crystal; space group; theory; result
ZnGa4Sn; P6/mmm; r²SCAN; "imaginary part of the interband dielectric function at 3 eV 6.5; imaginary part of the interband dielectric function at 5 eV 1.5"
SrGa5; I4/mmm; r²SCAN; "imaginary part of the interband dielectric function at 3 eV 23; imaginary part of the interband dielectric function at 5 eV 5.3"
LaBe3P3; Pnma; r²SCAN; "imaginary part of the interband dielectric function at 3 eV 13; imaginary part of the interband dielectric function at 5 eV 13"
ScHf2InN; P4/mmm; r²SCAN; "imaginary part of the interband dielectric function at 3 eV 18; imaginary part of the interband dielectric function at 5 eV 8.8"
Sc3GeN; P4/mbm; r²SCAN; "imaginary part of the interband dielectric function at 0.5 eV 22; imaginary part of the interband dielectric function at 0.75 eV 19; imaginary part of the interband dielectric function at 1 eV 22; imaginary part of the interband dielectric function at 1.25 eV 14; imaginary part of the interband dielectric function at 1.5 eV 13; imaginary part of the interband dielectric function at 2 eV 9.2"
SrMgAu4Al2; R-3m; r²SCAN; "imaginary part of the interband dielectric function at 0.5 eV 86; imaginary part of the interband dielectric function at 0.75 eV 64; imaginary part of the interband dielectric function at 1 eV 39; imaginary part of the interband dielectric function at 1.25 eV 27; imaginary part of the interband dielectric function at 1.5 eV 20; imaginary part of the interband dielectric function at 2 eV 14"
TaMnFe2C; P4/mmm; r²SCAN; "imaginary part of the interband dielectric function at 0.5 eV 27; imaginary part of the interband dielectric function at 0.75 eV 32; imaginary part of the interband dielectric function at 1 eV 35; imaginary part of the interband dielectric function at 1.25 eV 26; imaginary part of the interband dielectric function at 1.5 eV 27; imaginary part of the interband dielectric function at 2 eV 28"
PdRhTe6; R-3; r2SCAN+rVV10; "imaginary part of the interband dielectric function at 3 eV 14; imaginary part of the interband dielectric function at 5 eV 3.6"
La2AgAu3Si4; P-4m2; r²SCAN; "imaginary part of the interband dielectric function at 0.5 eV 37; imaginary part of the interband dielectric function at 0.75 eV 33; imaginary part of the interband dielectric function at 1 eV 32; imaginary part of the interband dielectric function at 1.25 eV 21; imaginary part of the interband dielectric function at 1.5 eV 17; imaginary part of the interband dielectric function at 2 eV 19"
HfTiRh2; Cmcm; r²SCAN; "imaginary part of the interband dielectric function at 0.5 eV 52; imaginary part of the interband dielectric function at 0.75 eV 48; imaginary part of the interband dielectric function at 1 eV 45; imaginary part of the interband dielectric function at 1.25 eV 28; imaginary part of the interband dielectric function at 1.5 eV 22; imaginary part of the interband dielectric function at 2 eV 17"
MnPd6As; P4/mmm; r²SCAN; "imaginary part of the interband dielectric function at 3 eV 14; imaginary part of the interband dielectric function at 5 eV 6.1"
LaCoZn2Ga; P4/mmm; r²SCAN; "imaginary part of the interband dielectric function at 3 eV 16; imaginary part of the interband dielectric function at 5 eV 8.9"